rev-vdW-DF2//r2SCAN+rVV10 predicts that the etch step *RuOCl2 + *Cl → RuOCl3(g) (the Ru is an adatom, and takes Cl from the terrace) on Ru(10-10) with 1.1 Cl per nm² on its terrace (0.92 nm² cell) (remark: not checked against measurements; its electronic state is in doubt; r2SCAN+rVV10's magnetism here may be an artefact; the open-shell product is less sure) has a reaction energy with the separated products as the final state of 7.85 eV and a desorption energy of the product molecule of 7.42 eV.
rev-vdW-DF2 gives the reaction CHNH* → CNH* + H* on Si/Ti-terminated Ti5Si3(0001) (remark: not checked against measurements; the program warned about an electronic state; an adsorbed atom has sunk below the surface) a ΔEr (each adsorbed species calculated separately) of -0.89 eV.